Calculated properties

[PET-MAD-S 1.6 (machine-learned potential)] SrPbW2S8 (I-4, no. 82): elastic modulus C44 = 13.03 GPa, Hill-averaged Poisson ratio = 0.349, polycrystalline P-wave velocity = 3.407 km s⁻¹, aggregate shear-wave velocity VS = 1.639 km s⁻¹, θD from elastic constants = 185.8 K
[DFT-PBEsol] Rb2Sn2PBi (P3m1, no. 156): elastic modulus C44 = 14.91 GPa, Hill-averaged Poisson ratio = 0.293, polycrystalline P-wave velocity = 2.807 km s⁻¹, aggregate shear-wave velocity VS = 1.518 km s⁻¹, θD from elastic constants = 154.0 K
[DFT-PBEsol] Fe3Al5 (P4/mmm): elastic modulus C44 = 147.0 GPa, Hill-averaged Poisson ratio = 0.233, polycrystalline P-wave velocity = 7.736 km s⁻¹, aggregate shear-wave velocity VS = 4.566 km s⁻¹, θD from elastic constants = 651.9 K
[SevenNet-0 (machine-learned potential)] ScZrTaO6 (P-31c), on the lattice of ScTiTaO6: elastic modulus C44 = 91.17 GPa, Hill-averaged Poisson ratio = 0.346, polycrystalline P-wave velocity = 6.945 km s⁻¹, aggregate shear-wave velocity VS = 3.373 km s⁻¹, θD from elastic constants = 497.7 K
[MACE-MPA-0 (machine-learned potential)] HgBe6Te7 (I-4m2, no. 119): elastic modulus C44 = 39.71 GPa, Hill-averaged Poisson ratio = 0.280, polycrystalline P-wave velocity = 4.297 km s⁻¹, aggregate shear-wave velocity VS = 2.375 km s⁻¹, θD from elastic constants = 270.4 K
[EAM (force field)] W3Co3Al2 (R32, no. 155): elastic modulus C44 = 67.86 GPa, Hill-averaged Poisson ratio = 0.355, polycrystalline P-wave velocity = 4.824 km s⁻¹, aggregate shear-wave velocity VS = 2.285 km s⁻¹, θD from elastic constants = 310.9 K
[SevenNet-l3i5 (machine-learned potential)] Cu2STe (R3m): elastic modulus C44 = 11.89 GPa, Hill-averaged Poisson ratio = 0.419, polycrystalline P-wave velocity = 3.853 km s⁻¹, aggregate shear-wave velocity VS = 1.440 km s⁻¹, θD from elastic constants = 175.9 K
[PET-OMat-S (machine-learned potential)] Zr5Rh4Co (P4/mmm): elastic modulus C44 = 36.22 GPa, Hill-averaged Poisson ratio = 0.429
[PET-MAD-S 1.6 (machine-learned potential)] TiLi (P4/nmm): elastic modulus C44 = 27.39 GPa, Hill-averaged Poisson ratio = 0.202, polycrystalline P-wave velocity = 5.109 km s⁻¹, aggregate shear-wave velocity VS = 3.123 km s⁻¹, θD from elastic constants = 387.6 K
[PET-OMat-S (machine-learned potential)] Mn2CuC (R-3m, no. 166): elastic modulus C44 = 63.19 GPa, Hill-averaged Poisson ratio = 0.286, polycrystalline P-wave velocity = 5.702 km s⁻¹, aggregate shear-wave velocity VS = 3.119 km s⁻¹, θD from elastic constants = 468.5 K
[EAM (force field)] Ag5Al4 (Immm, no. 71): elastic modulus C44 = 39.53 GPa, Hill-averaged Poisson ratio = 0.373, polycrystalline P-wave velocity = 4.530 km s⁻¹, aggregate shear-wave velocity VS = 2.037 km s⁻¹, θD from elastic constants = 267.4 K
[SevenNet-l3i5 (machine-learned potential)] In6NP4As (P3m1, no. 156): elastic modulus C44 = 28.03 GPa, Hill-averaged Poisson ratio = 0.287, Vickers hardness HV from an empirical formula = 4.621 GPa, polycrystalline P-wave velocity = 4.528 km s⁻¹, aggregate shear-wave velocity VS = 2.476 km s⁻¹, θD from elastic constants = 281.1 K
[MACE-MPA-0 (machine-learned potential)] Ni2PdIn2 (P3m1, no. 156): elastic modulus C44 = 33.34 GPa, Hill-averaged Poisson ratio = 0.351, polycrystalline P-wave velocity = 4.088 km s⁻¹, aggregate shear-wave velocity VS = 1.960 km s⁻¹, θD from elastic constants = 255.0 K
[SevenNet-0 (machine-learned potential)] SrBi2PbO6 (R3, no. 146): elastic modulus C44 = 22.68 GPa, Hill-averaged Poisson ratio = 0.391, polycrystalline P-wave velocity = 3.299 km s⁻¹, aggregate shear-wave velocity VS = 1.397 km s⁻¹, θD from elastic constants = 183.0 K
[SevenNet-l3i5 (machine-learned potential)] Zr3TiIn2C2 (P3m1, no. 156): elastic modulus C44 = 44.49 GPa, Hill-averaged Poisson ratio = 0.301, polycrystalline P-wave velocity = 5.137 km s⁻¹, aggregate shear-wave velocity VS = 2.740 km s⁻¹, θD from elastic constants = 348.5 K
[DFT-PBEsol] Cd2SeO (P-4m2): elastic modulus C44 = 13.90 GPa, Hill-averaged Poisson ratio = 0.408, polycrystalline P-wave velocity = 3.729 km s⁻¹, aggregate shear-wave velocity VS = 1.471 km s⁻¹, θD from elastic constants = 180.1 K